Computed values

crystal & space group & case & method & remark & result \\
\hline
c-indium sesquioxide & - & H interstitial adjacent to Si on the In site (H_i–Si_In), charge +2, C1 symmetry, local vibrational mode: the 4th highest of 7, mainly a stretch of O-Si & r²SCAN & - & normalized kinetic energy distribution (KED) weight in the mode for a neighboring O atom 1.67 Å away from the defect's Si 0.58; mode kinetic energy fraction on the defect Si 0.36; vibration angle of the defect's Si atom from a ⟨111⟩ direction 12 ° \\
diamond cubic Si & Fd-3m & Al on Si's site next to interstitial F, charge 0, C1 symmetry, local vibrational mode: the only one, an asymmetric Si-F-Al stretch & r²SCAN & - & mode kinetic energy fraction on the defect F 0.77; fraction of the mode's kinetic energy on a Si atom 1.69 Å from the defect's F atom 0.19; mode kinetic energy fraction on the defect Al 0.03; vibration angle of the defect's F atom from a ⟨111⟩ direction 1 ° \\
4H-silicon carbide & P63mc & H interstitial adjacent to P on the C site (H_i–P_C), 4H polytype, charge 0, Cs symmetry, local vibrational mode: the 2nd highest of 3 & r²SCAN & - & mode kinetic energy fraction on the defect H 0.94; polar angle θ of the displacement relative to c (defect H) 90 ° \\
β-silicon nitride & - & Si-on-N antisite adjacent to Ge on the Si site (SiN–GeSi), charge +3, Cs symmetry, local vibrational mode: the 3rd highest of 4, mostly of atoms other than the defect's Si, in a phonon gap & r²SCAN & may lie within the host's longitudinal optical band & fraction of the mode's kinetic energy on an N atom 1.74 Å from the defect's Si (larger fraction of 2 such atoms) 0.37; fraction of the mode's kinetic energy on an N atom 1.74 Å from the defect's Si (smaller fraction of 2 such atoms) 0.29; kinetic energy fraction of the mode localized on a N atom near the defect 0.05 \\
ordered Hf0.5Zr0.5O2 & Pc & H interstitial adjacent to C on the O site (H_i–C_O), polar orthorhombic phase, Hf and Zr in alternate (001) planes, charge +1, at a 3-fold site of O, C1 symmetry, local vibrational mode: the 2nd highest of 4, a bend or wag of H across its bond to C & r²SCAN & the structure may be metastable in r2SCAN & mode kinetic energy fraction on the defect H 0.90; mode kinetic energy fraction on the defect C 0.05; normalized kinetic energy distribution (KED) weight in the mode for a neighboring O atom 1.55 Å away from the defect's C 0.04 \\
baddeleyite-type hafnium dioxide & - & H interstitial adjacent to Al on the Hf site (H_i–Al_Hf), charge 0, C1 symmetry, local vibrational mode: the 2nd highest of 2, a bend or wag of H across its bond to O & r²SCAN & - & mode kinetic energy fraction on the defect H 0.93; mode kinetic energy fraction on the defect Al 0.02 \\
wurtzite gallium(III) nitride & P63mc & H interstitial adjacent to a Ga monovacancy (H_i–V_Ga), charge -1, C1 but nearly Cs symmetry, local vibrational mode: the highest of 4, mainly a stretch of N-H & r²SCAN & - & mode kinetic energy fraction on the defect H 0.93; normalized kinetic energy distribution (KED) weight in the mode for a neighboring N atom 1.03 Å away from the defect's H 0.07; polar angle θ of the displacement relative to c (defect H) 70 ° \\
α-quartz silicon dioxide & P3221 & Mg on the Si site adjacent to C on the Si site (MgSi–CSi), charge -2, C1 symmetry, local vibrational mode: the highest of 4, mainly a stretch of O-C & r²SCAN & - & mode kinetic energy fraction on the defect C 0.55; normalized kinetic energy distribution (KED) weight in the mode for a neighboring O atom 1.27 Å away from the defect's C 0.38; polar angle θ of the displacement relative to c (defect C) 40 ° \\